DFT results

amorphous indium gallium zinc oxide with an atomic ratio of In:Ga:Zn = 1:4:1, In atom (neighbours O at 2.08, 2.21, 2.25, 2.27 and 2.30 Å; nearest metal Ga at 2.76 Å; 2.13 Å from the defect) with the most spin in its sphere at an O vacancy (charge +1; the missing O was bonded to 1 In, 2 Ga and 1 Zn; nearest metals In at 2.1 Å, Ga at 2.4 Å, Zn at 2.6 Å, Ga at 2.8 Å and Zn at 3.2 Å) | LAK on r2SCAN geometries (remark: not checked against measurements; a learned potential made the glass; the isotropic part lacks core polarization; this form is never the stable one in HSE06) | isotropic ¹¹⁵In hyperfine coupling 3669 MHz | principal ¹¹⁵In hyperfine value (smallest in size) 3575 MHz | principal ¹¹⁵In hyperfine value (middle in size) 3579 MHz | principal ¹¹⁵In hyperfine value (largest in size) 3853 MHz
amorphous indium gallium zinc oxide with an atomic ratio of In:Ga:Zn = 3:2:1, In atom (neighbours O at 2.10, 2.11, 2.16, 2.17 and 2.21 Å; nearest metal Zn at 3.37 Å; 5.11 Å from the defect) at an O vacancy (charge +1; the missing O was bonded to 3 In; nearest metals In at 2.1 Å, In at 2.2 Å, In at 2.3 Å, Ga at 3.0 Å and Ga at 3.4 Å) | HSE06 on r2SCAN geometries (remark: not checked against measurements; a learned potential made the glass; it may ionize in a larger cell; this method's Ga and In couplings were 30 to 70% too small in two measured radicals; the isotropic part lacks core polarization; this form is never the stable one in HSE06) | isotropic ¹¹⁵In hyperfine coupling 105 MHz | principal ¹¹⁵In hyperfine value (smallest in size) 103 MHz | principal ¹¹⁵In hyperfine value (middle in size) 103 MHz | principal ¹¹⁵In hyperfine value (largest in size) 109 MHz
low-density a-InGaZnO₄ (ρ = 5.24 g/cm³), In atom (neighbours O at 2.08, 2.10, 2.14, 2.20, 2.46 and 2.61 Å; nearest metal Ga at 3.03 Å; 4.34 Å from the defect) at an O vacancy (charge +1; the missing O was bonded to 2 In and 1 Zn; nearest metals Zn at 1.9 Å, In at 2.3 Å, In at 2.5 Å, Ga at 3.1 Å and Ga at 3.8 Å) | HSE06 on r2SCAN geometries (remark: not checked against measurements; a learned potential made the glass; this method's Ga and In couplings were 30 to 70% too small in two measured radicals; the isotropic part lacks core polarization; this form is never the stable one in HSE06) | isotropic ¹¹⁵In hyperfine coupling 157 MHz | principal ¹¹⁵In hyperfine value (smallest in size) 153 MHz | principal ¹¹⁵In hyperfine value (middle in size) 153 MHz | principal ¹¹⁵In hyperfine value (largest in size) 165 MHz
a-In-Zn-O (cation ratio In:Zn = 1:2), In atom (neighbours O at 2.13, 2.13, 2.17, 2.20, 2.25 and 2.35 Å; nearest metal Zn at 3.11 Å; 5.24 Å from the defect) at an O vacancy holding one H (charge 0; as H on metal; the missing O was bonded to 3 Zn; nearest metals Zn at 1.6 Å, Zn at 1.7 Å, Zn at 2.8 Å, Zn at 3.1 Å and In at 3.2 Å) | LAK on r2SCAN geometries (remark: not checked against measurements; a learned potential made the glass; the isotropic part lacks core polarization; this form is never the stable one in HSE06) | isotropic ¹¹⁵In hyperfine coupling 21.1 MHz | principal ¹¹⁵In hyperfine value (smallest in size) 20.4 MHz | principal ¹¹⁵In hyperfine value (middle in size) 20.4 MHz | principal ¹¹⁵In hyperfine value (largest in size) 22.4 MHz
amorphous indium gallium zinc oxide with an atomic ratio of In:Ga:Zn = 1:2:1, In atom (neighbours O at 2.18, 2.19, 2.19, 2.22, 2.23 and 2.23 Å; nearest metal Ga at 3.12 Å; 3.92 Å from the defect) at an O vacancy holding one H (charge 0; as H on metal; the missing O was bonded to 1 In and 2 Ga; nearest metals In at 1.5 Å, Ga at 1.8 Å, Zn at 2.3 Å, Ga at 2.8 Å and Zn at 3.7 Å) | DFT (r2SCAN) (remark: not checked against measurements; a learned potential made the glass; this method's Ga and In couplings were 30 to 70% too small in two measured radicals; the isotropic part lacks core polarization; this form is never the stable one in HSE06) | isotropic ¹¹⁵In hyperfine coupling -30.5 MHz | principal ¹¹⁵In hyperfine value (smallest in size) -30.2 MHz | principal ¹¹⁵In hyperfine value (middle in size) -30.5 MHz | principal ¹¹⁵In hyperfine value (largest in size) -31.0 MHz
amorphous indium gallium zinc oxide with an atomic ratio of In:Ga:Zn = 3:1:1, In atom (neighbours O at 2.13, 2.14, 2.15, 2.18, 2.31 and 2.31 Å; nearest metal In at 3.19 Å; 4.79 Å from the defect) at an O vacancy (charge +1; the missing O was bonded to 4 In; nearest metals In at 1.9 Å, In at 2.1 Å, In at 2.3 Å, In at 2.8 Å and Zn at 3.8 Å) | LAK on r2SCAN geometries (remark: not checked against measurements; a learned potential made the glass; the structure isn't a minimum in HSE06; the isotropic part lacks core polarization; this form is never the stable one in HSE06) | isotropic ¹¹⁵In hyperfine coupling 45.3 MHz | principal ¹¹⁵In hyperfine value (smallest in size) 42.5 MHz | principal ¹¹⁵In hyperfine value (middle in size) 42.9 MHz | principal ¹¹⁵In hyperfine value (largest in size) 50.5 MHz
amorphous indium gallium zinc oxide with an atomic ratio of In:Ga:Zn = 5:1:6, In atom (neighbours O at 2.09, 2.19, 2.26 and 2.30 Å; nearest metal Zn at 2.90 Å; 1.79 Å from the defect) with the most spin in its sphere at an O vacancy holding one H (charge 0; as H on metal; the missing O was bonded to 2 In and 2 Zn; nearest metals In at 1.8 Å, In at 2.0 Å, In at 2.5 Å, Zn at 2.5 Å and Zn at 2.8 Å) | HSE06 on r2SCAN geometries (remark: not checked against measurements; a learned potential made the glass; it may ionize in a larger cell; this method's Ga and In couplings were 30 to 70% too small in two measured radicals; the isotropic part lacks core polarization; this form is never the stable one in HSE06) | isotropic ¹¹⁵In hyperfine coupling 2856 MHz | principal ¹¹⁵In hyperfine value (smallest in size) 2786 MHz | principal ¹¹⁵In hyperfine value (middle in size) 2792 MHz | principal ¹¹⁵In hyperfine value (largest in size) 2990 MHz
amorphous indium gallium zinc oxide with an atomic ratio of In:Ga:Zn = 10:1:1, In atom (neighbours O at 2.04, 2.06, 2.07, 2.21 and 2.23 Å; nearest metal In at 3.08 Å; 4.57 Å from the defect) at an O vacancy (charge +1; the missing O was bonded to 3 In; nearest metals In at 1.7 Å, In at 2.2 Å, In at 2.3 Å, In at 3.2 Å and In at 3.6 Å) | HSE06 on r2SCAN geometries (remark: not checked against measurements; a learned potential made the glass; this method's Ga and In couplings were 30 to 70% too small in two measured radicals; the isotropic part lacks core polarization; this form is never the stable one in HSE06) | isotropic ¹¹⁵In hyperfine coupling 49.0 MHz | principal ¹¹⁵In hyperfine value (smallest in size) 45.3 MHz | principal ¹¹⁵In hyperfine value (middle in size) 45.8 MHz | principal ¹¹⁵In hyperfine value (largest in size) 55.8 MHz
amorphous indium gallium zinc oxide with an atomic ratio of In:Ga:Zn = 1:1:2, In atom (neighbours O at 2.04, 2.11, 2.13, 2.16 and 2.21 Å; nearest metal Ga at 2.99 Å; 4.44 Å from the defect) at an O vacancy (charge +1; the missing O was bonded to 2 Ga and 1 Zn; nearest metals Ga at 1.6 Å, Ga at 2.0 Å, Zn at 2.3 Å, Zn at 3.5 Å and Ga at 3.6 Å) | HSE06 on r2SCAN geometries (remark: not checked against measurements; a learned potential made the glass; this method's Ga and In couplings were 30 to 70% too small in two measured radicals; the isotropic part lacks core polarization; this form is never the stable one in HSE06) | isotropic ¹¹⁵In hyperfine coupling 58.9 MHz | principal ¹¹⁵In hyperfine value (smallest in size) 57.4 MHz | principal ¹¹⁵In hyperfine value (middle in size) 57.7 MHz | principal ¹¹⁵In hyperfine value (largest in size) 61.6 MHz
a-In-Zn-O (cation ratio In:Zn = 5:1), In atom (neighbours O at 2.12, 2.18, 2.22, 2.25 and 2.30 Å; nearest metal Zn at 2.88 Å; 1.95 Å from the defect) with the most spin in its sphere at an O vacancy (charge +1; the missing O was bonded to 1 In and 2 Zn; nearest metals Zn at 1.8 Å, In at 2.0 Å, Zn at 2.3 Å, In at 3.1 Å and In at 3.6 Å) | DFT (r2SCAN) (remark: not checked against measurements; a learned potential made the glass; it may ionize in a larger cell; this method's Ga and In couplings were 30 to 70% too small in two measured radicals; the isotropic part lacks core polarization; this form is never the stable one in HSE06) | isotropic ¹¹⁵In hyperfine coupling 2068 MHz | principal ¹¹⁵In hyperfine value (smallest in size) 1997 MHz | principal ¹¹⁵In hyperfine value (middle in size) 2002 MHz | principal ¹¹⁵In hyperfine value (largest in size) 2206 MHz
amorphous In₂O₃, In atom (neighbours O at 2.06, 2.10, 2.17, 2.20 and 2.44 Å; nearest metal In at 3.29 Å; 1.91 Å from the defect) at an O vacancy (charge +1; the missing O was bonded to 4 In; nearest metals In at 1.9 Å, In at 2.2 Å, In at 2.3 Å, In at 2.6 Å and In at 3.6 Å) | DFT (r2SCAN) (remark: not checked against measurements; a learned potential made the glass; it may ionize in a larger cell; this method's Ga and In couplings were 30 to 70% too small in two measured radicals; the isotropic part lacks core polarization; this form is never the stable one in HSE06) | isotropic ¹¹⁵In hyperfine coupling 775 MHz | principal ¹¹⁵In hyperfine value (smallest in size) 751 MHz | principal ¹¹⁵In hyperfine value (middle in size) 752 MHz | principal ¹¹⁵In hyperfine value (largest in size) 823 MHz
amorphous indium gallium zinc oxide with an atomic ratio of In:Ga:Zn = 2:1:1, In atom (neighbours O at 2.07, 2.07, 2.07 and 2.12 Å; nearest metal Ga at 3.06 Å; 2.43 Å from the defect) at an O vacancy (charge +1; the missing O was bonded to 3 In and 1 Zn; nearest metals Zn at 1.9 Å, In at 2.0 Å, In at 2.4 Å, In at 2.7 Å and Zn at 3.5 Å) | HSE06 on r2SCAN geometries (remark: not checked against measurements; a learned potential made the glass; this method's Ga and In couplings were 30 to 70% too small in two measured radicals; the isotropic part lacks core polarization; this form is never the stable one in HSE06) | isotropic ¹¹⁵In hyperfine coupling 110 MHz | principal ¹¹⁵In hyperfine value (smallest in size) 92.0 MHz | principal ¹¹⁵In hyperfine value (middle in size) 94.0 MHz | principal ¹¹⁵In hyperfine value (largest in size) 142 MHz
amorphous In-Ga oxide (In:Ga = 1:2), In atom (neighbours O at 2.12, 2.16, 2.17, 2.20, 2.21 and 2.23 Å; nearest metal Ga at 2.91 Å; 4.23 Å from the defect) at an O vacancy (charge +1; the missing O was bonded to 1 In and 2 Ga; nearest metals Ga at 1.8 Å, Ga at 2.0 Å, In at 2.3 Å, In at 3.3 Å and Ga at 3.5 Å) | HSE06 on r2SCAN geometries (remark: not checked against measurements; a learned potential made the glass; it may ionize in a larger cell; this method's Ga and In couplings were 30 to 70% too small in two measured radicals; the isotropic part lacks core polarization; this form is never the stable one in HSE06) | isotropic ¹¹⁵In hyperfine coupling 136 MHz | principal ¹¹⁵In hyperfine value (smallest in size) 134 MHz | principal ¹¹⁵In hyperfine value (middle in size) 134 MHz | principal ¹¹⁵In hyperfine value (largest in size) 140 MHz
amorphous indium gallium zinc oxide with an atomic ratio of In:Ga:Zn = 1:1:4, In atom (neighbours O at 2.05, 2.06, 2.19, 2.24 and 2.30 Å; nearest metal Zn at 3.06 Å; 4.37 Å from the defect) at an O vacancy (charge +1; the missing O was bonded to 1 Ga and 2 Zn; nearest metals Ga at 1.8 Å, Zn at 2.0 Å, Zn at 2.3 Å, Zn at 3.1 Å and Zn at 3.1 Å) | LAK on r2SCAN geometries (remark: not checked against measurements; a learned potential made the glass; the isotropic part lacks core polarization; this form is never the stable one in HSE06) | isotropic ¹¹⁵In hyperfine coupling 44.1 MHz | principal ¹¹⁵In hyperfine value (smallest in size) 41.9 MHz | principal ¹¹⁵In hyperfine value (middle in size) 42.1 MHz | principal ¹¹⁵In hyperfine value (largest in size) 48.2 MHz
amorphous In-Ga-Zn oxide (In:Ga:Zn = 2:1:2), In atom (neighbours O at 2.07, 2.15, 2.21, 2.23, 2.23 and 2.25 Å; nearest metal Zn at 3.02 Å; 4.19 Å from the defect) at interstitial H (charge 0; as H on metal; nearest metals Zn at 1.7 Å, Zn at 2.8 Å, Ga at 2.9 Å, In at 3.2 Å and In at 3.3 Å) | LAK on r2SCAN geometries (remark: a learned potential made the glass; the structure isn't a minimum in HSE06; the isotropic part lacks core polarization; this form is never the stable one in HSE06) | isotropic ¹¹⁵In hyperfine coupling -29.1 MHz | principal ¹¹⁵In hyperfine value (smallest in size) -27.0 MHz | principal ¹¹⁵In hyperfine value (middle in size) -29.9 MHz | principal ¹¹⁵In hyperfine value (largest in size) -30.3 MHz
amorphous In-Ga-Zn oxide (In:Ga:Zn = 3:1:2), In atom (neighbours O at 2.09, 2.10, 2.13, 2.14 and 2.16 Å; nearest metal Zn at 3.28 Å; 5.2 Å from the defect) at an O vacancy (charge +1; the missing O was bonded to 1 In, 1 Ga and 2 Zn; nearest metals Ga at 2.0 Å, Zn at 2.1 Å, Zn at 2.3 Å, In at 2.6 Å and Ga at 3.3 Å) | DFT (r2SCAN) (remark: not checked against measurements; a learned potential made the glass; this method's Ga and In couplings were 30 to 70% too small in two measured radicals; the isotropic part lacks core polarization; this form is never the stable one in HSE06) | isotropic ¹¹⁵In hyperfine coupling 56.5 MHz | principal ¹¹⁵In hyperfine value (smallest in size) 55.2 MHz | principal ¹¹⁵In hyperfine value (middle in size) 55.6 MHz | principal ¹¹⁵In hyperfine value (largest in size) 58.6 MHz
a-In-Zn-O (cation ratio In:Zn = 1:1), In atom (neighbours O at 2.12, 2.12, 2.13 and 2.24 Å; nearest metal Zn at 3.02 Å; 2.12 Å from the defect) with the most spin in its sphere at an O vacancy (charge +1; the missing O was bonded to 4 In; nearest metals In at 2.1 Å, In at 2.3 Å, In at 2.4 Å, In at 2.4 Å and Zn at 3.3 Å) | HSE06 on r2SCAN geometries (remark: not checked against measurements; a learned potential made the glass; it may ionize in a larger cell; this method's Ga and In couplings were 30 to 70% too small in two measured radicals; the isotropic part lacks core polarization; this form is never the stable one in HSE06) | isotropic ¹¹⁵In hyperfine coupling 1934 MHz | principal ¹¹⁵In hyperfine value (smallest in size) 1892 MHz | principal ¹¹⁵In hyperfine value (middle in size) 1896 MHz | principal ¹¹⁵In hyperfine value (largest in size) 2015 MHz
amorphous In-Zn oxide (In:Zn = 1:5), In atom (neighbours O at 2.04, 2.08, 2.12 and 2.13 Å; nearest metal Zn at 3.07 Å; 2.02 Å from the defect) at an O vacancy (charge +1; the missing O was bonded to 3 In; nearest metals In at 2.0 Å, In at 2.0 Å, In at 2.2 Å, Zn at 3.2 Å and Zn at 3.2 Å) | DFT (r2SCAN) (remark: not checked against measurements; a learned potential made the glass; it may ionize in a larger cell; this method's Ga and In couplings were 30 to 70% too small in two measured radicals; the isotropic part lacks core polarization; this form is never the stable one in HSE06) | isotropic ¹¹⁵In hyperfine coupling 192 MHz | principal ¹¹⁵In hyperfine value (smallest in size) 182 MHz | principal ¹¹⁵In hyperfine value (middle in size) 184 MHz | principal ¹¹⁵In hyperfine value (largest in size) 211 MHz
amorphous indium gallium zinc oxide with an atomic ratio of In:Ga:Zn = 1:3:2, In atom (neighbours O at 2.04, 2.08, 2.08 and 2.14 Å; H at 2.17 Å; nearest metal Ga at 3.10 Å; 2.17 Å from the defect) at interstitial H (charge 0; as H on metal; nearest metals Zn at 1.6 Å, In at 2.2 Å, Ga at 2.5 Å, Ga at 3.1 Å and Ga at 3.2 Å) | LAK on r2SCAN geometries (remark: a learned potential made the glass; the structure isn't a minimum in HSE06; the isotropic part lacks core polarization; this form is never the stable one in HSE06) | isotropic ¹¹⁵In hyperfine coupling -50.8 MHz | principal ¹¹⁵In hyperfine value (smallest in size) -49.2 MHz | principal ¹¹⁵In hyperfine value (middle in size) -51.2 MHz | principal ¹¹⁵In hyperfine value (largest in size) -52.0 MHz
a-In-Ga-O (cation ratio In:Ga = 2:1), In atom (neighbours O at 2.09, 2.13, 2.14, 2.18, 2.25 and 2.50 Å; nearest metal Ga at 3.04 Å; 3.87 Å from the defect) at an O vacancy (charge +1; the missing O was bonded to 1 In and 2 Ga; nearest metals Ga at 1.8 Å, Ga at 2.1 Å, In at 2.3 Å, In at 3.1 Å and In at 3.5 Å) | LAK on r2SCAN geometries (remark: not checked against measurements; a learned potential made the glass; it may ionize in a larger cell; the isotropic part lacks core polarization; this form is never the stable one in HSE06) | isotropic ¹¹⁵In hyperfine coupling 33.3 MHz | principal ¹¹⁵In hyperfine value (smallest in size) 33.0 MHz | principal ¹¹⁵In hyperfine value (middle in size) 33.3 MHz | principal ¹¹⁵In hyperfine value (largest in size) 33.5 MHz
a-In-Ga-O (cation ratio In:Ga = 1:1), In atom (neighbours O at 2.12, 2.14, 2.22, 2.24, 2.31 and 2.44 Å; nearest metal In at 3.10 Å; 4.93 Å from the defect) at an O vacancy (charge +1; the missing O was bonded to 1 In and 2 Ga; nearest metals Ga at 1.7 Å, Ga at 1.7 Å, In at 2.6 Å, In at 3.6 Å and In at 3.9 Å) | DFT (r2SCAN) (remark: not checked against measurements; a learned potential made the glass; this method's Ga and In couplings were 30 to 70% too small in two measured radicals; the isotropic part lacks core polarization; this form is never the stable one in HSE06) | isotropic ¹¹⁵In hyperfine coupling 142 MHz | principal ¹¹⁵In hyperfine value (smallest in size) 140 MHz | principal ¹¹⁵In hyperfine value (middle in size) 140 MHz | principal ¹¹⁵In hyperfine value (largest in size) 147 MHz